c-silicon, substitutional Mo
functional: r2SCAN
distance from the Mo atom to its nearest neighbour, Si (charge 0): 2.44 Å
displacement of the Mo atom from the lattice site (charge 0): 0.15 Å
distance from the Mo atom to its nearest neighbour, Si (charge -1): 2.39 Å
displacement of the Mo atom from the lattice site (charge -1): 0.10 Å